## (0001)-oriented Zr9C6As4 surface in R-3m
DFT (r2SCAN) results
E_surf: 1.43 J/m^2

## (0001)-oriented Mo2Tc2C3 surface in P6_3/mmc
DFT-PBEsol results
E_surf: 3.43 J/m^2

## (221)-oriented Li10BaLa4Al4SiO20 surface in Cm
DFT (r2SCAN) results
E_surf: 1.28 J/m^2

## (100)-oriented Mo2N surface in I4_1/amd
DFT (r2SCAN) results
E_surf: 2.02 J/m^2